First-principles data

Calculations on SiH2F2 on Si-terminated tetragonal WSi2(112) with r2SCAN+rVV10//rev-vdW-DF2 (remark: the same calculation in rev-vdW-DF2 missed its lab check) yield an adsorption energy E_ads (negative = bound) of -0.27 eV and a formation energy relative to HF(g), SiH4(g) and H2(g) of -2.88 eV.